* Ir in Fm-3m, free-standing 0.44 nm thick (111) film, 2 atomic layers: RPBE on rescaled r2SCAN geometries density of states at the Fermi level 1.54 states/(eV atom)
* nickel disilicide (NiSi2) in Fm-3m, unsupported 1.24-nm-thick nanosheet with (111) faces, made, 12 atomic layers, Si termination top and bottom, bulk-truncated d12(Si–Ni) = 0.78 Å, ordered O adatoms (8 nm⁻²) on the top face only: r2SCAN meta-GGA density of states at the Fermi level (per atom of the conductor) 0.285 states/(eV atom)
* copper (Cu) in Fm-3m, unsupported 0.76-nm-thick nanosheet with (110) faces, made, thickness of 6 atomic planes: PBEsol on rescaled r2SCAN geometries density of states at the Fermi level 0.373 states/(eV atom)
* ruthenium aluminide (RuAl) in Pm-3m, unsupported 2.95-nm-thick nanosheet with (110) faces, made, thickness: 14 atomic layers, adsorbate: O (ordered, top side only), coverage: 7.9 atoms/nm²: PBEsol on rescaled r2SCAN geometries (remark: functionals differ widely on its moments) density of states at the Fermi level (per atom of the conductor) 0.814 states/(eV atom)
* Al4Ca in I4/mmm, random distribution of Ca on the Al sublattice, 8% of Al sites, equivalent to 6.0 per 100 total lattice sites: DFT (PBEsol) (remark: the lattice partly rebuilt itself on relaxing) density of states at the Fermi level 0.38 states/(eV atom)
* nickel monoaluminide (NiAl) in Pm-3m, random distribution of Ni on the Al sublattice, 12% of Al sites, equivalent to 6.1 per 100 total lattice sites: DFT (PBEsol) density of states at the Fermi level 0.51 states/(eV atom)
* Rh in Fm-3m, free-standing 0.67 nm thick (110) film, 5 atomic layers, with 9.8 H atoms/nm² adsorbed in an ordered layer on the top face: PBEsol on rescaled r2SCAN geometries (remark: functionals differ widely on its moments) density of states at the Fermi level (per atom of the conductor) 1.40 states/(eV atom)
* RuSi as a non-crystalline solid, melt-quench model: r2SCAN on PBEsol geometries (remark: a learned potential made the glass) density of states at the Fermi level 0.40 states/(eV atom), energy above the Pm-3m crystal 0.248 eV/atom
* IrAl in Pm-3m, randomly located oxygen interstitial defects (O_i), concentration of 11.8 per 100 host sites: LDA on PBEsol geometries (remark: a cell changed shape, which a film might not allow; not fully relaxed) density of states at the Fermi level 0.23 states/(eV atom)
* Al3Sc in Pm-3m, free-standing 0.72 nm thick (110) film, 5 atomic layers, both faces Al-terminated, with 4.2 N atoms/nm² adsorbed in an ordered layer on the top face: r2SCAN meta-GGA density of states at the Fermi level (per atom of the conductor) 0.584 states/(eV atom)
* ditantalum nitride (Ta2N) in P-3m1, random distribution of Cl on the N sublattice, 9% of N sites, equivalent to 3.0 per 100 total lattice sites: DFT (PBEsol) (remark: many defects may have changed form on relaxing) density of states at the Fermi level 0.43 states/(eV atom)
* tantalum nitride (TaN) in P-6m2, unsupported 0.43-nm-thick nanosheet with (0001) faces, made, 3-layer slab, Ta-terminated on both sides: r2SCAN meta-GGA (remark: magnetic here, unlike the bulk, perhaps spuriously; functionals differ widely on its moments) density of states at the Fermi level 0.825 states/(eV atom)